Crystal	System	Method	Hole mass (harmonic mean over directions) [m_e]
ordered Zn0.5Hg0.5Br2	2D sheet, both in-plane lattice constants changed by +2.4%	DFT (LDA)	0.850